DFT results

crystal	symmetry	method	calculated excess of the optical onset over the energy gap [eV]	direct absorption edge (α = 10 μm⁻¹) [eV]	absorption coefficient at 589 nm from direct transitions [per μm]	ideal solar cell efficiency η (thickness L = 0.5 μm, direct absorption) [%]
monoclinic rubidium strontium uranium telluride Rb2SrUTe4	P2/m, monoclinic	r2SCAN+rVV10 shifted to the HSE06 gap	0.54	2.70	1.1	12.9
Pb4FeSb6S14	P21/c	r2SCAN shifted to the HSE06 gap	0.61	3.07	0.35	12.7
trigonal mercury neptunium iodide HgNp2I6	P-31m, trigonal	r2SCAN+rVV10 shifted to the HSE06 gap	0.25	3.61	0.00	6.9
monoclinic Hf-Ni-Pd-Sn compound Hf2NiPdSn2	Pm, monoclinic	r2SCAN shifted to the HSE06 gap	0.95	1.57	45	2.5
monoclinic AcRuO4Br	C2/m, monoclinic	r2SCAN shifted to the HSE06 gap	0.29	2.52	0.00	12.7
hexagonal lanthanum lutetium beryllium sulfide La3LuBeS7	P63, hexagonal	r2SCAN shifted to the HSE06 gap	0.14	3.57	0.00	11.5
monoclinic barium lanthanum ruthenium oxide Ba4LaRu3O12	Cm, monoclinic	r2SCAN shifted to the HSE06 gap	0.07	1.78	14	26.9
monoclinic potassium cerium neptunium sulfide K2Ce2NpS6	C2/m, monoclinic	r2SCAN+rVV10 shifted to the HSE06 gap	0.03	2.36	0.00	10.7